Simulation summary

[r²SCAN] hexagonal gallium(III) nitride, nearest-neighbor In_Ga–V_Ga pair, net spin 2 μB at charge +1 and 3 μB at charge 0 (remark: the same atoms are lower as another defect; may be a broken-symmetry spin state; the spin is unsure; such values missed their lab check): emission width at 0 K (electron capture at charge +1) = 0.31 eV
[PBE0-D3(BJ)/SMD//B3LYP-D4] hydrolysis of the Ge–Se bond in the GeSe cluster model GeH₂(OH)-SeGeH₃ by H2O in aqueous solution, 3 further explicit waters, in pure water, direct path with no adduct (remark: this method missed its lab check; the change with temperature is unreliable): log10 of the Eyring rate per bond in s⁻¹ (80 °C, in pure water) = 1.4, log10 of the Eyring rate per bond in s⁻¹ (160 °C, in pure water) = 1.9